{"compound": "WMoS2Te2", "space_group": "P3m1", "method": "LDA", "calculated smallest direct gap [eV]": 1.165}
{"compound": "3R-WS2", "system": "uniaxially strained by +1% along [0001]", "method": "LDA", "calculated smallest direct gap [eV]": 1.984, "lab value": "unstrained WS2 (3R, R3m): smallest direct gap 2.06 eV (77 K, A exciton transition energy, exciton binding not added)"}
{"compound": "Pb2InPO6", "space_group": "Pmm2", "method": "HSE06", "calculated smallest direct gap [eV]": 2.447}
{"compound": "Ga2PAs", "space_group": "Cm", "system": "uniaxially strained by -1.6% along [001]", "method": "HSE06@PBE", "calculated smallest direct gap [eV]": 1.643, "lab value": "GaP0.5As0.5 (alloy, F-43m): smallest direct gap 2.04 eV (polycrystal, 1e+17 carriers per cm³, 300 K, electroreflectance)"}